Simulation summary

Within ωB97M-V/SMD//B3LYP-D4 with 12 explicit outer waters, [MoOCl2(OH)3]²⁻(aq) (octahedral coordination, spin doublet) is found to have a net IAO charge on the outer-sphere waters of -0.50 e.